## monoclinic C₁₃H₁₆N₄O₅ (space group Cc, No. 9)
r2SCAN+rVV10 shifted to the HSE06 gap results
refractive index n (λ → ∞): 1.77
optical permittivity ε_opt: 3.12
refractive index at 589 nm: 1.81
optical anisotropy Δn in the long-wavelength limit: 0.319
birefringence at 589 nm: 0.362
Abbe's number: 23

## cubic cesium hexachlororuthenate(IV) (space group Fm-3m, No. 225)
r2SCAN with spin–orbit coupling results
Ru orbital moment for magnetization along [0.03 1 −0.03]: 0.104 μB
Cl orbital moment for magnetization along [0.03 1 −0.03]: 0.007 μB
m_orb(Ru) for M ∥ [101]: 0.103 μB
m_orb(Cl) for M ∥ [101]: 0.006 μB

## orthorhombic KPaVO₄ (space group Imma, No. 74)
r2SCAN+U results
formation energy from the elements: -2.9 eV/atom

## monoclinic TlReF₆ (space group C2/m, No. 12)
r²SCAN results
closest Re–F contact distance: 1.88 Å
closest Tl–F contact distance: 2.88 Å